Simulation summary

| Compound | Space group | Case | Theory | Frequency of the lowest Γ-point optical mode (negative values denote imaginary frequencies) [1/cm] |
|---|---|---|---|---|
| wurtzite GaAs | P63mc | -2.4% biaxial strain in the (0001) plane | PBE+D3(BJ) | 50.84 |